Calculated properties

Q: What does rVV10 give for OsOI2 (Immm)?
A: The ΔE_f is -0.64 eV atom⁻¹.

Q: What does DFT (r2SCAN) give for Sn2Pb3MgTe6 (P3m1)?
A: The lowest q = 0 optical phonon frequency ν_opt (minus sign if imaginary) is 21.84 cm^-1.

Q: What does BEEF-vdW give for LuHI (R-3m) (remark: doubtful: the average over energy may be far from the value at the Fermi level itself, and can even change the other way)?
A: The average DOS within approximately ±0.2 eV of the Fermi level is 0.342 states/eV per atom.

Task: estimate the DFT-PBEsol result for CsSeO4 (P-1).
Answer: ρ_calc 3.760 g/cc, avg. NN distance r_NN 1.841 Å, a-axis lattice constant 5.709 Å, unit-cell parameter c 7.793 Å and average distance from the Cs site to its 6 nearest neighbors 3.124 Å

Q: What does DFT (r2SCAN) give for AgPt4Ca (F-43m)?
A: The electron-phonon interaction constant lambda is 0.417 and the average distance an electron travels between collisions at 300 K is 6.008 nm.

Q: What does r2SCAN+D3(BJ)-ATM give for Y6C3Se2S (C2/m) (+1.5% biaxial strain in the (001) plane, other dimensions held)?
A: The strain energy per atom is 7.112 meV/atom and the half-trace of the in-plane stress tensor (compression negative) is 3.766 GPa.

Q: What does DFT-PBEsol give for BiCd2SbO6 (R-3)?
A: The C13 is 92.09 GPa, the C33 is 172.1 GPa, the C44 is 61.85 GPa, the ν (Hill average) is 0.308, the polycrystalline longitudinal sound velocity is 5.322 km/s and the S-wave velocity of the polycrystalline material is 2.802 km/s.

Task: estimate the DFT-PBEsol result for SnAlY6 (P4/mmm).
Answer: calculated bandgap energy 0.00 eV

Q: What does SOGGA give for Hg5SSeTe3 (R3m)?
A: The C44 is 11.66 GPa, the ν (Hill average) is 0.370, the polycrystalline longitudinal sound velocity is 2.854 km/s, the S-wave velocity of the polycrystalline material is 1.296 km/s and the Debye temperature (elastic) is 138.2 K.

Q: What does RPA@r2SCAN give for InNi2Au (I-4m2)?
A: The ΔE_f is -0.07 eV atom⁻¹.

Task: estimate the DFT (r2SCAN) result for AuRbC2 (P4/mmm).
Answer: lowest q = 0 optical phonon frequency ν_opt (minus sign if imaginary) 29.67 cm^-1, ⟨ε_∞⟩ 3.754, n_∞ (orientational average) 1.938 and n_e − n_o 0.824

Q: What does DFT (LDA) give for NaNCO (R3m) (at 10 GPa)?
A: The electron effective mass is 0.60 mₑ.